crystal & system & theory & remark & result \\
\hline
fluorosilicate glass (SiOF) with 7% F (modelled as Si36F8O68) & one HCl molecule, at one cell's bottleneck, in a ring of 11 Si and 11 O atoms, centred 1.74 Å from the nearest atom of the undisturbed glass, closest contact H to O 1.82 Å & transition-state theory on r2SCAN+rVV10 & not checked against measurements; the glass is a bond-switching model; uncertain by an order of magnitude or more; a real film may be far more permeable & log10 permeability coefficient (mol m⁻¹ s⁻¹ Pa⁻¹) for that cell at 200 °C, dilute gas -26.7; log10 permeability coefficient (mol m⁻¹ s⁻¹ Pa⁻¹) for that cell at 400 °C, dilute gas -23.3; log10 permeability coefficient (mol m⁻¹ s⁻¹ Pa⁻¹) for that cell at 900 °C, dilute gas -19.7 \\
amorphous SiO2 with one OH group per six Si atoms (Si36O75H6 model) & one HF molecule, in the ring of 9 Si and 9 O forming one cell's limiting constriction, whose centre lies 2.14 Å from the nearest atom of the undistorted network, shortest contact 1.54 Å for H···O & transition-state theory on r2SCAN+rVV10 & not checked against measurements; the glass is a bond-switching model; uncertain by an order of magnitude or more; a real film may be far more permeable & log10 permeability coefficient (mol m⁻¹ s⁻¹ Pa⁻¹) for that cell at 200 °C, dilute gas -18.5; log10 permeability coefficient (mol m⁻¹ s⁻¹ Pa⁻¹) for that cell at 400 °C, dilute gas -17.5 \\